Ti substituting for Cu at the (211) twin boundary in θ-CuAl2 (1.36 solute atoms per nm²) was studied in PBEsol (remark: not checked against measurements; may include another fault beside the boundary; a lower, rearranged form isn't counted), where its energy of segregation from the same kind of site in bulk CuAl₂ to the most stable site (negative if bound) equals -0.62 eV.